{"formula": "HgZn2Cd2MgO6", "sg": "Cm", "xc": "PBE+D4", "remark": "doubtful: it includes the strain energy of another functional's geometry", "mixing energy relative to MgCd2Zn3O6 and MgCd2Hg3O6 in the Cm structure [meV/atom]": 1.675}